Calculated properties

Compound	Space group	Method	Remark	ΔE_f [eV/atom]
PuNa2Cl6	C2/m	DFT (PBEsol)	-	-1.81
C4H8N3O4P	P1	MACE-MPA-0+D3(BJ) (machine-learned potential)	-	-0.81
Zn2Pu	Fd-3m	r2SCAN meta-GGA	-	-0.30
GaCo2Fe2	R-3m	PET-OMat-S (machine-learned potential)	-	-0.14
Au2AsSe	R-3m	DFT (PBEsol)	-	0.06
SnInSb	I4mm	HSE06 hybrid DFT	doubtful: it includes the strain energy of another functional's geometry	0.12
PtTaSi	F-43m	vdW-DF-cx	-	-0.27
NiAgCuCa2O2S2	I-4m2	r2SCAN meta-GGA	doubtful	-1.51
Cd3ZnSTeSe2	Amm2	HSE06 hybrid DFT	-	-0.67
Pt3PbSb2	Cmcm	r2SCAN meta-GGA	-	-0.41
Al5Ru6P	Immm	HSE06 hybrid DFT	-	-0.86
Al2AgPd6	Fmmm	AM05	doubtful: it includes the strain energy of another functional's geometry	-0.54